Calculated properties

| formula | symmetry | case | method | remark | substitution energy [eV] |
|---|---|---|---|---|---|
| trigonal HfZrS2Se2 | P3m1 | Cl substitutional on S (Cl_S) (next to 3 Hf), 1 of 8 replaced | r2SCAN+rVV10 | doubtful: it includes the strain energy of another functional's geometry | 0.13 |
| tetragonal ordered Mg0.25Zn0.75O | I-42m | In substitutional on Zn (In_Zn) (site 2 of 2), 1 of 12 replaced | PBEsol+D3(BJ) | doubtful: it includes the strain energy of another functional's geometry | 0.80 |
| tetragonal NiCo2S4 | I4_1/amd | Mg substitutional on Co (Mg_Co), 1 of 8 replaced | PET-OMat-S (machine-learned potential) | - | -0.11 |
| InBP2 | P-4m2 | Sn substituting for In, 1 in 8 | GGA-PBE | - | 0.96 |